DFT results

Calculations on octafluorocyclobutane adsorbed on dried amorphous SiO2, with strained, exposed Si and 1.4 free OH per nm² (non-dissociative adsorption, θ = 0.69 nm⁻²) with RPBE-D3//r2SCAN+rVV10 (remark: the same calculation in r2SCAN+rVV10 missed its lab check; one small patch, and a learned potential made the glass; the surface is metastable, as it has a lower form) yield an E_ads (negative for stable adsorption) of -0.18 eV.
With ωB97M-V//r2SCAN+rVV10, we obtain for H2 on a Si(100)-(2×1) slab whose dimer atoms each carry one Cl (non-dissociative adsorption, θ = 0.85 nm⁻²) (remark: not checked against measurements) an E_ads (negative for stable adsorption) of -0.05 eV.